First-principles data

Formula & Symmetry & System & Method & Remark & Result & measured \\
\hline
VPd6In & P4/mmm & - & HSE06 & doubtful & Voigt–Reuss–Hill shear modulus 51.45 GPa; VRH-averaged elastic modulus E 139.0 GPa; C11 189.2 GPa; C12 127.8 GPa; C13 143.3 GPa; C33 197.9 GPa & - \\
NaSnF₂Br & P2₁/m & same cell size and shape as NaSnF₂Cl & GGA-PBEsol & - & effective mass of electrons 0.63 m_e & - \\
IrCo₃ intermetallic & Imm2 & +1.6% biaxial strain parallel to (001) & MACE-MPA-0 (machine-learned potential) & - & strain energy E_s 8.189 meV atom⁻¹; mean in-plane stress σ_∥ (positive = tensile) 6.602 GPa & - \\
ordered Ti₀.₅Zr₀.₅O₂ & C2/m & ε_[001] = -1.5%, uniaxial & GGA-PBEsol & - & optical absorption threshold at 10 per micron 3.445 eV; power reflection coefficient at 589 nm 18.03 %; index of refraction at 589 nm 2.476; extinction coefficient at 589 nm 0.000; index of refraction at 193 nm 2.055; extinction coefficient at 193 nm 1.124 & Ti0.5Zr0.5O2 (Pbcn): refractive index = 2.2 (film, at 500 nm) \\